First-principles data

Task: estimate the scalar-relativistic MP2 result for an isolated pair of neutral H and Ni atoms (lowest electronic state found, relative to the separate atoms) (remark: not checked against measurements; less sure, as one determinant describes the pair poorly).
Answer: two-body interaction energy at 1.1 Å separation -0.695 eV and two-body interaction energy at 1.2 Å separation -1.703 eV

Q: What does LAK with a full core hole on r²SCAN geometries give for an O atom (of a hydroxyl; neighbours In at 2.21 Å (which has 6 O), In at 2.33 Å (6 O), In at 2.44 Å (5 O); H at 1.005 Å; 1.01 Å from the defect) at interstitial H (charge +1; as a hydroxyl; nearest metals In at 2.5 Å, In at 2.6 Å, In at 2.7 Å, In at 2.7 Å and In at 3.0 Å) in amorphous In-Ga-Zn oxide (In:Ga:Zn = 5:1:3) (remark: such values missed their lab check; a learned potential made the glass)?
A: The O K-edge XANES onset shift (same atom, with defect minus without) is 1.57 eV and the change in oxygen K-edge X-ray absorption centroid energy from that of the same atom without the defect is 1.31 eV.

Task: estimate the RPA@PBEsol//r²SCAN+rVV10 result for SiH2Cl2 adsorbed on β-Si3N4(0001) with 6.0 NH2 and 6.0 NH per nm² (coverage 0.67 per nm², intact) (remark: not checked against measurements).
Answer: ΔE_ads (negative means binding) -0.36 eV

Q: What does rev-vdW-DF2 give for the reaction CH2CH* → CH2* + CH* on W(110)?
A: The transition-state C–C bond length for the bond being broken is 2.12 Å, the transition-state imaginary-mode wavenumber with immobile slab atoms, sign dropped is 429 cm-1, the net atomic Bader charges summed over the adsorbate in the transition state is -1.33 e and the ZPE correction to Ea,fwd is -0.07 eV.